Simulation summary

formula	case	theory	work function on the side with the atom [eV]
one Mn atom on free-standing graphene with a divacancy	where it lands, in a periodic sheet of 70 atoms	r²SCAN+rVV10	4.33